| compound | symmetry | system | method | ¹⁴N quadrupole coupling constant e²qQ/h [MHz] | net unpaired spin inside the atomic Voronoi polyhedron [electrons] |
|---|---|---|---|---|---|
| monoclinic ZrO2 | P21/c | Ga on Zr's site next to N on O's site, charge +3, spin 1/2, on the O site with 3 Zr at a mean 2.09 Å, about C1 symmetry, nucleus: N with 2 O at 1.29 to 1.35 Å, 1 Ga at 1.94 Å and 1 Zr at 2.79 Å, part of the defect and with the most spin | r²SCAN on HSE06 geometries | 4.50 | 0.518 |